Calculated properties

formula	system	method	remark	result
gas-phase reaction HfCl3(OSiH3) → HfCl2(OSiH3) + Cl	-	a collision-limit estimate on PBE0-D3(BJ)	not checked against measurements	log10(k∞,max/s⁻¹) at 200 °C -38.3; log10(k∞,max/s⁻¹) at 300 °C -28.6; log10(k∞,max/s⁻¹) at 400 °C -21.7
the gas-phase reaction [GaCl2(OAc)]2 → 2 GaCl2(OAc)	-	a collision-limit estimate on CCSD(T)//PBE0-D3(BJ)	not checked against measurements	log10(k∞,max/s⁻¹) at 200 °C 7.9; log10(k∞,max/s⁻¹) at 300 °C 10.0; log10(k∞,max/s⁻¹) at 400 °C 11.4
gas-phase reaction [Ga(SiH3)3]2 → 2 Ga(SiH3)3	-	a collision-limit estimate on ωB97M-V//PBE0-D3(BJ)	not checked against measurements	log10(k∞,max/s⁻¹) at 200 °C 9.8; log10(k∞,max/s⁻¹) at 300 °C 11.4; log10(k∞,max/s⁻¹) at 400 °C 12.6
gas-phase reaction InMe2(SiH3) → InMe2 + SiH3	-	a collision-limit estimate on CCSD(T)//PBE0-D3(BJ)	not checked against measurements	log10(k∞,max/s⁻¹) at 200 °C -10.7; log10(k∞,max/s⁻¹) at 300 °C -5.7; log10(k∞,max/s⁻¹) at 400 °C -2.2
gas-phase reaction Zn(C5Me5)2 → Zn(C5Me5) + C5Me5	-	a collision-limit estimate on PBE0-D3(BJ)	not checked against measurements	log10(k∞,max/s⁻¹) at 200 °C -5.0; log10(k∞,max/s⁻¹) at 300 °C -0.7; log10(k∞,max/s⁻¹) at 400 °C 2.3
gas-phase reaction InF3(py) → InF3 + pyridine	py: pyridine	a collision-limit estimate on PBE0-D3(BJ)	not checked against measurements	log10(k∞,max/s⁻¹) at 200 °C 1.1; log10(k∞,max/s⁻¹) at 300 °C 4.0; log10(k∞,max/s⁻¹) at 400 °C 6.0
gas-phase reaction [Ca(Me-amd)2]2 → 2 Ca(Me-amd)2	Me-amd: N,N'-dimethylacetamidinato	a collision-limit estimate on ωB97M-V//PBE0-D3(BJ)	not checked against measurements	log10(k∞,max/s⁻¹) at 200 °C -1.2; log10(k∞,max/s⁻¹) at 300 °C 2.3; log10(k∞,max/s⁻¹) at 400 °C 4.8
the gas-phase reaction [GaMe2(OAc)]2 → 2 GaMe2(OAc)	-	a collision-limit estimate on CCSD(T)//PBE0-D3(BJ)	not checked against measurements	log10(k∞,max/s⁻¹) at 200 °C 10.3; log10(k∞,max/s⁻¹) at 300 °C 11.8; log10(k∞,max/s⁻¹) at 400 °C 12.9
gas-phase reaction GaMe(NMe2)2 → GaMe(NMe2) + NMe2	-	a collision-limit estimate on r²SCAN-D4//PBE0-D3(BJ)	not checked against measurements	log10(k∞,max/s⁻¹) at 400 °C -2.2
the gas-phase reaction [In(CF3)3]2 → 2 In(CF3)3	-	a collision-limit estimate on ωB97M(2)//PBE0-D3(BJ)	not checked against measurements	log10(k∞,max/s⁻¹) at 200 °C 10.6; log10(k∞,max/s⁻¹) at 300 °C 12.3
the gas-phase reaction VPhCl3 → VCl3 + Ph	-	a collision-limit estimate on CCSD(T)//PBE0-D3(BJ)	not checked against measurements; the program warned about an electronic state	log10(k∞,max/s⁻¹) at 200 °C -6.4; log10(k∞,max/s⁻¹) at 300 °C -2.0; log10(k∞,max/s⁻¹) at 400 °C 1.2
gas-phase reaction [Zr(vinyl)4]2 → 2 Zr(vinyl)4	-	a collision-limit estimate on ωB97M-V//PBE0-D3(BJ)	not checked against measurements; at the collision or kT/h limit	log10(k∞,max/s⁻¹) at 300 °C 13.1
the gas-phase reaction Ir(C5Me5)(cod) → Ir(cod) + C5Me5	cod: 1,5-cyclooctadiene	a collision-limit estimate on PBE0-D3(BJ)	not checked against measurements	log10(k∞,max/s⁻¹) at 200 °C -30.4; log10(k∞,max/s⁻¹) at 300 °C -21.4; log10(k∞,max/s⁻¹) at 400 °C -15.2
gas-phase reaction GaMe2(SiCl3) → GaMe2 + SiCl3	-	a collision-limit estimate on ωB97M(2)//PBE0-D3(BJ)	not checked against measurements	log10(k∞,max/s⁻¹) at 200 °C -15.1; log10(k∞,max/s⁻¹) at 300 °C -9.2; log10(k∞,max/s⁻¹) at 400 °C -5.0
gas-phase reaction TaCl3(NMe2)2 → TaCl3(NMe2) + NMe2	-	a collision-limit estimate on ωB97M-V//PBE0-D3(BJ)	not checked against measurements	log10(k∞,max/s⁻¹) at 400 °C -2.6
the gas-phase reaction VOCl3 → VCl3 + O	-	a collision-limit estimate on CCSD(T)//PBE0-D3(BJ)	not checked against measurements; the program warned about an electronic state	log10(k∞,max/s⁻¹) at 200 °C -43.1; log10(k∞,max/s⁻¹) at 300 °C -32.4; log10(k∞,max/s⁻¹) at 400 °C -24.9
gas-phase reaction BMe2(SiH3) → BMe(SiH3) + Me	-	a collision-limit estimate on r²SCAN-D4//PBE0-D3(BJ)	not checked against measurements	log10(k∞,max/s⁻¹) at 200 °C -24.0; log10(k∞,max/s⁻¹) at 300 °C -16.5; log10(k∞,max/s⁻¹) at 400 °C -11.3